{"formula": "(001)-oriented monoclinic HfO2 after surface hydroxylation (7.6 × 10¹⁴ OH/cm² in bridging sites)", "case": "N atom (in C7H12HfNO; bonded to 2 C and Hf, and to Hf of the surface) of the adsorbed product of the step O-Hf(C5H5)(NMe2)2* + H2O → O-Hf(C5H5)(NMe2)(OH)* + HNMe2 (earlier: HfCp(NMe2)3 binds at O-H and loses NMe2 as HNMe2), adsorbed at a surface density of 0.95 × 10¹⁴ per cm²", "xc": "PBEsol ΔSCF on r2SCAN+rVV10 geometries", "remark": "not checked against measurements; the product may have lower forms", "core-level N 1s binding-energy shift (relative to N bonded to 2 C and Hf in gaseous HfCp(NMe2)3, a mean over 3 such atoms) [eV]": -0.08}
{"formula": "amorphous SiO2 bearing 4.1 OH groups per square nanometer", "case": "N atom (in C10H31N5Ta; bonded to 2 C and Ta; one of 4 alike) of reacted Ta(NMe2)5 (turned into C10H31N5Ta (with H from the slab, on O)), adsorbed at a surface density of 0.69 × 10¹⁴ per cm²", "xc": "PBEsol ΔSCF on r2SCAN+rVV10 geometries", "remark": "not checked against measurements; one small patch, and a learned potential made the glass; the surface is metastable, as it has a lower form; other products may be lower", "core-level N 1s binding-energy shift (relative to N bonded to 2 C and Ta in gaseous Ta(NMe2)5, a mean over 5 such atoms) [eV]": -0.16}
{"formula": "amorphous Si3N4 with NH2 and NH surface densities of 4.3 and 4.3 nm⁻², respectively", "case": "N atom (bonded to 2 C and Zr; one of 2 alike) of intact adsorbed ZrCp(NMe2)3, adsorbed at a surface density of 0.86 × 10¹⁴ per cm²", "xc": "HSE06 ΔSCF on r2SCAN+rVV10 geometries", "remark": "not checked against measurements; one small patch, and a learned potential made the glass; the surface is metastable, as it has a lower form; partly dissociated, with a bond stretched by over 18%; a bond of the surface opens", "core-level N 1s binding-energy shift (relative to N bonded to 2 C and Zr in gaseous ZrCp(NMe2)3, a mean over 3 such atoms) [eV]": -0.45}